formula  case  functional  remark  result
C on an interstitial site of the asymmetric 53° grain boundary (12,-10,-2,3)/(-4,-6,10,13) of hcp Ru  site ranked 104 of 123 by stability with a machine-learned interatomic potential (1 = most stable), 0.77 solute atoms/nm²  LAK + Landauer transport  the same calculation in r2SCAN missed its lab check on pure metals' clean boundaries  additional specific resistance due to the solute -0.017 fΩ m²; resistance–area product (RA) 0.779 fΩ m²; average reflection probability of electrons arriving from the (12 -10 -2 3) grain 51.6 %; average reflection probability of electrons arriving from the (-4 -6 10 13) grain 58.9 %; conductance per area from the Landauer formula 0.7101 ×10¹⁵ S/m²
anatase polymorph of TiO2  (001) thin film, -0.5% in-plane biaxial strain, I41/amd, ideal anatase cell setting with a ≤ b  PBEsol on r2SCAN+rVV10 geometries  this method missed its lab check  high-frequency dielectric constant along a 6.86; optical dielectric constant along the b axis 6.86; optical dielectric constant along the c axis 6.25
isolated neutral As–La diatomic system  lowest electronic state found, unrestricted calculation  scalar-relativistic ωB97M-V  unlike r2SCAN's  net number of unpaired spins at a separation of 0.7 Å 2; net number of unpaired spins at a separation of 1.5 Å 0.00
NH2/H-terminated Si(100)-(2×1) (one of each per dimer, all NH2 on the same side of the dimer row)  reaction BuSH → SBu* + H* (by S-H scission, opening one of the surface's Si-Si bonds; BuSH = butanethiol), 1.18 nm² slab cell, gas phase at 10 Pa  transition-state theory on optB88-vdW//r2SCAN+rVV10  r2SCAN+rVV10 missed its lab check on sticking probabilities; with estimated vibrations  base-10 logarithm of the unimolecular rate constant from the adsorbed state in s⁻¹ at 250 °C -5.2
cubic BN  Sb substituting for B (Sb_B), charge state +1, 1 unpaired electron, free-carrier scattering neglected  HSE06 (partly with r2SCAN force constants) + T-matrix and Boltzmann transport  the same calculation in r2SCAN missed its lab check on dopants that give free carriers; the defect's scattering is probably a little low; leaves out scattering by the defect's spin or reorientation; from a small supercell, whose images affect the defect strongly  lattice thermal conductivity κ_L (300 K, 1e17 defects/cm³) 897 W m-1 K-1; phonon thermal conductivity at 300 K and a defect density of 1 × 10¹⁸ cm⁻³ 851 W m-1 K-1; lattice thermal conductivity at 300 K for a defect concentration of 1 × 10¹⁹ cm⁻³ 664 W m-1 K-1; 300 K lattice thermal conductivity at a defect density of 1E20 cm-3 282 W m-1 K-1; lattice thermal conductivity κ_L (300 K, 1e21 defects/cm³) 70.9 W m-1 K-1
Si at the Σ5 (310)[001] symmetric tilt grain boundary in fcc Rh  substituting for Rh, 4.38 solute atoms per nm²  PBEsol + Landauer transport  the same calculation in r2SCAN missed its lab check on pure metals' clean boundaries; may not be converged  additional specific resistance due to the solute 0.091 fΩ m²; resistance–area product (RA) 0.634 fΩ m²; average electron reflection coefficient 59.8 %; conductance per area from the Landauer formula 0.9436 ×10¹⁵ S/m²
amorphous SiO2 with 4.1 OH per nm²  C atom (in C4H12NSi; bonded to 3 H and C; one of 2 alike) of the adsorbed product of the step O-H* + SiH2(NEt2)2 → O-SiH2(NEt2)* + HNEt2, coverage 0.69 per nm²  r2SCAN ΔSCF on r2SCAN+rVV10 geometries  not checked against measurements; one small patch, and a learned potential made the glass; the surface is metastable, as it has a lower form; the product may have lower forms  core-level C 1s binding-energy shift (relative to C bonded to 3 H and C in gaseous SiH2(NEt2)2) -0.03 eV; initial-state part of the C 1s shift (relative to C bonded to 3 H and C in gaseous SiH2(NEt2)2) 0.57 eV; final-state (screening) part of the C 1s shift (relative to C bonded to 3 H and C in gaseous SiH2(NEt2)2) -0.60 eV
InGaZnO4 in the amorphous state  Ga atom (bonded to 4 O; 3.50 Å from the defect) at an O vacancy holding two H (charge +2; as one H on metal and a hydroxyl; the missing O was bonded to 2 In and 1 Ga; nearest metals Ga at 1.8 Å, In at 2.1 Å, In at 3.0 Å, Ga at 3.7 Å and Ga at 3.7 Å)  LAK on r2SCAN geometries  such values missed their lab check; a learned potential made the glass  ⁷¹Ga C_Q -10.7 MHz
pristine Mo(110)  reaction MoO2Cl2 → MoO2Cl2* (between the inhibitors) at a full inhibitor layer of butanoic acid (bound by nPrCOOH → C4H7O* + O* + ½ H2; 3.9 per nm²), 1.54 nm² slab cell, gas phase at 10 Pa  transition-state theory on r2SCAN+rVV10  not checked against measurements; a lower path may exist; from a constrained structure, not a true saddle; the inhibitors move aside, over an unknown barrier; the top may be a constrained point on the way into the layer; with estimated vibrations  log10(A / s⁻¹) for the reaction from the adsorbed state at 400 °C 13.9; base-10 logarithm of the unimolecular rate constant from the adsorbed state in s⁻¹ at 400 °C 5.3
shorted Hf0.5Zr0.5O2-based FeCAP (Pca21 phase, (111) orientation) with Rh(111) electrodes  6 cation planes thick, ordered alloy, fcc Rh strained to fit the film, abrupt single-domain model, polarization counted from cubic fluorite, polarized from bottom to top, with one O vacancy just above cation plane 1 from the bottom (by its place in the cubic fluorite), on a site that is fourfold in the bulk, one per 45 Å², neutral cell, planes counted from the interface that the polarization points away from  r2SCAN+rVV10  not checked against measurements  defect-induced band shift in cation layer 1 with respect to the Fermi level 0.15 eV; defect-induced band shift in cation layer 2 with respect to the Fermi level -0.29 eV; defect-induced band shift in cation layer 3 with respect to the Fermi level -0.21 eV; defect-induced band shift in cation layer 4 with respect to the Fermi level -0.12 eV; defect-induced band shift in cation layer 5 with respect to the Fermi level -0.06 eV; defect-induced band shift in cation layer 6 with respect to the Fermi level -0.01 eV
pristine (100) surface of TiN  reaction Mo(MeCp)(CO)2(NO) → O* + C8H7MoNO2* (Mo(MeCp)(CO)2(NO) = dicarbonyl(methylcyclopentadienyl)(nitrosyl)molybdenum) at a full inhibitor layer of bis(dimethylamino)dimethylsilane (bound by SiMe2(NMe2)2 → SiC4H12N* + C2H6N*; 1.1 per nm²), less one molecule per cell,, lateral cell area: 1.78 nm²  optB88-vdW//r2SCAN+rVV10  not checked against measurements; an unconfirmed saddle; its electronic state is in doubt  E_TS relative to the separated reactants -2.30 eV; activation barrier from the adsorbed state 0.47 eV; change in transition-state energy on inhibition, inhibited minus uninhibited, most favourable site on each surface -0.19 eV
ZrO2, tetragonal, S.G. P42/nmc, cation sites 6.25% La and 6.25% Ta  stress-free, Zr28La2Ta2O64 SQS supercell, one configuration  r2SCAN+rVV10  -  average effective coordination number of La 7.8; average bond length of La 2.413 angstrom; average effective coordination number of Zr 6.6; average bond length of Zr 2.152 angstrom; average effective coordination number of Ta 4.8; average bond length of Ta 1.950 angstrom
clean β-Si3N4(0001) slab  reacted HCl (split into Cl (on Si) and H (on N)), surface concentration Γ = 0.67 nm⁻²  r2SCAN on r2SCAN+rVV10 geometries  the surface is metastable, as it has a lower form; other products may be lower  ΔVL on adsorption with respect to the adsorbate-free substrate -0.04 eV
gaseous SeCl(NH2)  name: amidochloroselenium  PBE0-D3(BJ)//ωB97X-D3(BJ)  not checked against measurements  ionisation energy (vertical) 9.00 eV; adiabatic ionization energy 8.63 eV; adiabatic EA (anion relaxes to weakly associated fragments) 1.73 eV; vertical detachment energy of the anion (weakly bound fragments) 3.96 eV
amorphous In-Ga oxide (In:Ga = 1:2)  Ga atom (bonded to 5 O at 1.87 to 2.04 Å), defect-free, quenched sample 2  LAK on r2SCAN geometries  such values missed their lab check; a learned potential made the glass  ⁷¹Ga C_Q -13.4 MHz
solid Ti(C15H28N3)(NMe2)3 (C15H28N3 has SMILES CN(C)C(=NC1CCCCC1)[N-]C1CCCCC1)  crystalline molecular solid, P21/c symmetry, primitive-cell Z = 4  rev-vdW-DF2  this method missed its lab check on differences between like compounds; probably too high, as the crystal has no thermal expansion or disorder  sublimation entropy ΔS_sub at 298 K and 1 bar 269 J/(mol K)